Computed values

Q: What does r2SCAN (CP2K, on a learned potential's structure) give for a Σ3(112) boundary in molybdenum with one atom removed from the tightest site per 2-fold cell?
A: The area-specific resistance (ASR) is 0.848 fΩ m².

Q: What does r2SCAN (our DFT code, on a learned potential's structure) give for the copper sigma-11 (113) grain boundary?
A: The area-specific resistance (ASR) is 0.06167 fΩ m².